Simulation summary

r2SCAN + Boltzmann transport with a constant relaxation time predicts that La3Cd2As6 (space group C2/m) (r2SCAN structure, axes b < c < a) (remark: this method missed its lab check on Hall coefficients for a constant mean free path; the mean Hall coefficient's sign depends on the scattering that is assumed; so anisotropic that a polycrystal's value can lie far from the mean; numerically unsure, as it hardly conducts in one direction) has an orientationally averaged weak-field ordinary Hall coefficient at 295 K of 1.57 ×10⁻¹⁰ m³/C.
HSE06 + Boltzmann transport with a constant relaxation time predicts that orthorhombic Lu7Pd2Te2 (lutetium palladium telluride) (space group Imm2) (after r2SCAN structural relaxation, unit cell with a < c < b) (remark: the same calculation in r2SCAN missed its lab check on Hall coefficients for a constant mean free path; so anisotropic that a polycrystal's value can lie far from the mean) has a weak-field ordinary Hall coefficient at 295 K with the magnetic field along the a axis of -3.22 ×10⁻¹⁰ m³/C, a 295 K ordinary Hall coeff. (low field, B along b, − for electrons, + for holes) of -6.58 ×10⁻¹⁰ m³/C, a weak-field ordinary Hall constant at 295 K for a c-axis field (positive if hole-like) of -1.31 ×10⁻¹⁰ m³/C and an orientationally averaged weak-field ordinary Hall coefficient at 295 K of -3.70 ×10⁻¹⁰ m³/C.
PBEsol + Boltzmann transport with a constant relaxation time gives orthorhombic YPtGe2 (yttrium platinum germanide) (space group Immm) (crystal structure from r²SCAN, cell edges a, b, c in order of increasing length) (remark: the same calculation in r2SCAN missed its lab check on Hall coefficients for a constant mean free path; so anisotropic that a polycrystal's value can lie far from the mean) a weak-field ordinary Hall coefficient at 295 K with the magnetic field along the a axis of 8.31 ×10⁻¹⁰ m³/C, a 295 K ordinary Hall coeff. (low field, B along b, − for electrons, + for holes) of 2.46 ×10⁻¹⁰ m³/C, a weak-field ordinary Hall constant at 295 K for a c-axis field (positive if hole-like) of 7.79 ×10⁻¹⁰ m³/C and an orientationally averaged weak-field ordinary Hall coefficient at 295 K of 6.18 ×10⁻¹⁰ m³/C.
HSE06 + Boltzmann transport with a constant mean free path predicts that monoclinic Ta2NiSe7 (tantalum nickel selenide) (space group C2/m) (DFT-r2SCAN optimised structure, b0 < a0 < c0) (remark: the same calculation in r2SCAN missed its lab check; without dispersion, so weakly bound layers or chains may lie too far apart; its Fermi surface is small, so slight doping could change this greatly; so anisotropic that a polycrystal's value can lie far from the mean) has an orientationally averaged weak-field ordinary Hall coefficient at 295 K of 98.9 ×10⁻¹⁰ m³/C.